Computed values

crystal & space group & method & other spins edge below the valence band top [eV] & other spins edge above the conduction band bottom [eV] \\
\hline
Sm2US5 & Pnma & r2SCAN meta-GGA & 1.12 & 0.36 \\
MnNpO4(OH)2 & P-1 & r2SCAN+U & 0.68 & 0.13 \\
Cd2FeNpO6 & P-1 & r2SCAN+U & 1.01 & 0.38 \\
Ba2CdPuS5 & Cmc21 & r2SCAN+rVV10 & 0.25 & 1.34 \\
MnTiMoO6 & P42nm & r2SCAN+U & 0.82 & 1.19 \\
NaPa2UO8 & F222 & r2SCAN meta-GGA & 1.87 & 0.31 \\
Fr2RbCmF6 & Fm-3m & r2SCAN meta-GGA & 2.73 & 0.10 \\
Fr2CoCrS4 & Fddd & r2SCAN+rVV10 & 0.80 & 1.19 \\
AgVICl6 & P1 & r2SCAN+rVV10 & 0.22 & 0.73 \\
FeU3(PO4)6 & R3 & r2SCAN+U & 0.31 & 0.22 \\
Bi2NiTcO6 & P21/c & r2SCAN+U & 0.93 & 0.73 \\
CsHg2MnBr8 & P-1 & r2SCAN+U+rVV10 & 0.21 & 1.85 \\
Bi2NiMnO6 & P21/c & r2SCAN+U & 0.13 & 1.16 \\
KSr2NpCl8 & P2/m & r2SCAN+U & 1.85 & 0.79 \\
PbGaPuO5 & C2/c & r2SCAN+U & 0.45 & 0.49 \\
C26H26Cu2N8O8 & P-1 & r2SCAN+rVV10 & 0.42 & 1.06 \\
K2Mn3(SO4)3(OH)2·2H2O & Cmc2_1 & r2SCAN+U & 0.05 & 0.12 \\
C6H18Mn2O16 & P-1 & r2SCAN+U+rVV10 & 1.48 & 0.00 \\
Cs2U3MoO12 & R-3m & r2SCAN+U & 1.51 & 0.12 \\
K2AcPu3O12 & C2/m & r2SCAN+U & 0.61 & 0.17 \\
EuY3V4O16 & C222 & r2SCAN meta-GGA & 0.18 & 2.46 \\
NiTaO4 & P2/c & r2SCAN+U & 0.24 & 1.90 \\
Na3MnF6 (sodium hexafluoromanganate(III)) & P2_1/c & r2SCAN+U & 2.19 & 2.09 \\
AgPuSnCl6 & P-31c & r2SCAN+U & 0.17 & 1.35 \\
Ba2NiF6 & Cmce & r2SCAN+U & 0.33 & 2.01 \\
C12H12EuNaO12 & C2221 & r2SCAN+rVV10 & 0.00 & 2.67 \\
CsK2Np3S8 & Pc & r2SCAN+rVV10 & 0.62 & 1.03 \\
CuRe2O8 (copper(II) perrhenate) & P-1 & r2SCAN+U+rVV10 & 0.30 & 1.55 \\
NaGeVSe3 & P2_1/m & r2SCAN+rVV10 & 0.08 & 0.76 \\
Rb5EuMo4O16 & P2/m & r2SCAN meta-GGA & 0.11 & 3.61 \\
Mg2VF6 & P4_2/mnm & r2SCAN+U & 4.96 & 0.29 \\
Mn3Ti3Te2O16 & Cm & r2SCAN+U & 1.16 & 0.01 \\